| formula | symmetry | case | theory | formation enthalpy [eV per atom] | lab value |
|---|---|---|---|---|---|
| Ba2GeS4 | Pnma, no. 62 | - | r2SCAN meta-GGA | -1.70 | - |
| chalcopyrite copper aluminium disulphide | I-42d, no. 122 | - | r2SCAN meta-GGA | -0.97 | - |
| nickel(II) selenate | Cmcm, no. 63 | - | r2SCAN meta-GGA | -0.88 | - |
| bcc elemental bismuth | - | - | r²SCAN+rVV10 | 0.19 | - |
| strontium copper oxide (Sr4Cu2O7) | P2_1/c, no. 14 | - | r²SCAN+U+rVV10 | -2.24 | - |
| titanium germanide (TiGe) | P2_13, no. 198 | non-spin-polarized | r2SCAN meta-GGA | -0.46 | - |
| Zr6RuBi2 | P-62m | - | r2SCAN meta-GGA | -0.45 | - |
| chromium(III) phosphide | Pnma, no. 62 | - | r2SCAN meta-GGA | -0.57 | formation enthalpy -106.7 kJ/mol (298 K) |
| HfFe4P2 | P42/mnm | - | r2SCAN meta-GGA | -0.57 | - |
| CsLiCdTe2 | I-4m2 | - | r²SCAN+rVV10 | -1.07 | - |
| Fe7Ir intermetallic | Im-3m, no. 229 | - | r2SCAN meta-GGA | -0.10 | - |
| barium lanthanum oxide (BaLaO) | P4/nmm, no. 129 | - | DFT (PBEsol) | -1.85 | - |